DFT results

When a neutral missing Al atom (next to 3 N) in trigonal AlGaNP (#156) (supercell size: 36 atoms) is calculated with PBE, the avg. 1NN radial relaxation around the defect (+ outward, − inward) is 0.773 Å and the displacement d_max of the most displaced host atom is 0.775 Å.

We ran PBE on a neutral Ga antisite on the Al site (site 2 of 2) in monoclinic ordered Ga0.6Al0.4P (#8) (supercell size: 30 atoms) and found that its avg. 1NN radial relaxation around the defect (+ outward, − inward) is 0.006 Å and its displacement d_max of the most displaced host atom is 0.006 Å.

When a neutral Sb antisite on the Bi site (site 4 of 4) in trigonal Bi2SbTe3 (#156) (supercell size: 36 atoms) is calculated with PBE+D3(BJ), the avg. 1NN radial relaxation around the defect (+ outward, − inward) is -0.058 Å and the displacement d_max of the most displaced host atom is 0.059 Å.

When a neutral Al vacancy (next to 2 As and 2 P) in GaAl4P3As2 (Cm) (30-atom cell) is calculated with PBE, the avg. 1NN radial relaxation around the defect (+ outward, − inward) is -0.130 Å and the displacement d_max of the most displaced host atom is 0.154 Å.

When a neutral As vacancy in CuPt-ordered Ga2PAs (R3m) (28-atom cell) is calculated with PBE, the avg. 1NN radial relaxation around the defect (+ outward, − inward) is -0.319 Å and the displacement d_max of the most displaced host atom is 0.338 Å.

When a neutral H vacancy in H2NiO2 (P-3m1) (45-atom cell) is calculated with r2SCAN+rVV10, the avg. 1NN radial relaxation around the defect (+ outward, − inward) is 0.048 Å and the displacement d_max of the most displaced host atom is 0.448 Å.

When a neutral As antisite on the Ta site in orthorhombic ordered Ta0.5Nb0.5As0.5P0.5 (#44) (supercell size: 36 atoms) is calculated with PBEsol, the avg. 1NN radial relaxation around the defect (+ outward, − inward) is 0.039 Å and the displacement d_max of the most displaced host atom is 0.165 Å.

When a neutral missing Ge atom (next to 1 Ge and 3 Si) in trigonal ordered Ge0.25Si0.75 (#156) (supercell size: 36 atoms) is calculated with PBE, the avg. 1NN radial relaxation around the defect (+ outward, − inward) is -0.445 Å and the displacement d_max of the most displaced host atom is 0.551 Å.

We ran PBE on a neutral Ge vacancy in Zn2SnGeO6 (R3) (40-atom cell) and found that its avg. 1NN radial relaxation around the defect (+ outward, − inward) is 0.191 Å and its displacement d_max of the most displaced host atom is 0.389 Å.

We ran PBEsol on a neutral Na vacancy in NaCaHSiO4 (P21) (32-atom cell) and found that its avg. 1NN radial relaxation around the defect (+ outward, − inward) is 0.003 Å and its displacement d_max of the most displaced host atom is 0.325 Å.

When a neutral missing C atom in rhombohedral SnCSi6 (#160) (supercell size: 32 atoms) is calculated with PBE, the avg. 1NN radial relaxation around the defect (+ outward, − inward) is 0.429 Å and the displacement d_max of the most displaced host atom is 1.663 Å.

When a neutral missing Pt atom in orthorhombic PtCs2Cl3F3 (#42) (supercell size: 36 atoms) is calculated with r2SCAN (remark: doubtful: the cell's symmetry or starting geometry may have kept it from a lower structure), the avg. 1NN radial relaxation around the defect (+ outward, − inward) is 0.046 Å and the displacement d_max of the most displaced host atom is 1.855 Å.

We ran PBEsol on a neutral missing Se atom in tetragonal ordered MgS0.5Se0.5 (#115) (supercell size: 32 atoms) and found that its avg. 1NN radial relaxation around the defect (+ outward, − inward) is -0.291 Å and its displacement d_max of the most displaced host atom is 0.291 Å.

We ran r2SCAN on a neutral Ir antisite on the Ni site (site 3 of 3) in monoclinic Ni3IrTi4Si4 (#6) (supercell size: 24 atoms) and found that its avg. 1NN radial relaxation around the defect (+ outward, − inward) is 0.026 Å and its displacement d_max of the most displaced host atom is 0.086 Å.

When a neutral K antisite on the In site in tetragonal Ga2In2K (#139) (supercell size: 25 atoms) is calculated with r2SCAN, the avg. 1NN radial relaxation around the defect (+ outward, − inward) is 0.252 Å and the displacement d_max of the most displaced host atom is 0.305 Å.

When a neutral Nb antisite on the Li site (site 2 of 2) in rhombohedral ordered LiTa0.5Nb0.5O3 (#146) (supercell size: 40 atoms) is calculated with PBEsol, the avg. 1NN radial relaxation around the defect (+ outward, − inward) is -0.008 Å and the displacement d_max of the most displaced host atom is 0.217 Å.

When a neutral missing In atom (site 1 of 7) in monoclinic ordered In0.875Al0.125As0.75Sb0.25 (#6) (supercell size: 32 atoms) is calculated with r2SCAN, the avg. 1NN radial relaxation around the defect (+ outward, − inward) is -0.248 Å and the displacement d_max of the most displaced host atom is 0.391 Å.

We ran PBE on a neutral Sb antisite on the Te site (next to 3 In, 2 Sb and 1 Te) in triclinic InSbTe3 (#2) (supercell size: 30 atoms) and found that its avg. 1NN radial relaxation around the defect (+ outward, − inward) is -0.074 Å and its displacement d_max of the most displaced host atom is 0.185 Å.

When a neutral Ru antisite on the Mg site in tetragonal Sn4RuMg (#140) (supercell size: 24 atoms) is calculated with r2SCAN, the avg. 1NN radial relaxation around the defect (+ outward, − inward) is -0.079 Å and the displacement d_max of the most displaced host atom is 0.173 Å.

We ran LDA on a neutral missing Ba atom in orthorhombic Fe2BaSe3 (#63) (supercell size: 24 atoms) (remark: doubtful: the result may have an error that comes from the set-up or the analysis) and found that its avg. 1NN radial relaxation around the defect (+ outward, − inward) is 0.021 Å.

We ran r2SCAN on a neutral P antisite on the Ga site (site 1 of 2) in rhombohedral ordered In0.5Ga0.5P0.75As0.25 (#160) (supercell size: 32 atoms) and found that its avg. 1NN radial relaxation around the defect (+ outward, − inward) is -0.028 Å and its displacement d_max of the most displaced host atom is 0.151 Å.

We ran r2SCAN on a neutral Pb vacancy (6-fold site) in Ni3Pb2S2 (R-3m) (28-atom cell) and found that its avg. 1NN radial relaxation around the defect (+ outward, − inward) is 0.082 Å and its displacement d_max of the most displaced host atom is 0.088 Å.

When a neutral As antisite on the Nb site in monoclinic NbAsP (#12) (supercell size: 36 atoms) is calculated with PBEsol, the avg. 1NN radial relaxation around the defect (+ outward, − inward) is 0.095 Å and the displacement d_max of the most displaced host atom is 0.240 Å.

We ran r2SCAN on a neutral missing N atom in antiperovskite InLa3N (supercell size: 40 atoms) and found that its avg. 1NN radial relaxation around the defect (+ outward, − inward) is 0.121 Å and its displacement d_max of the most displaced host atom is 0.121 Å.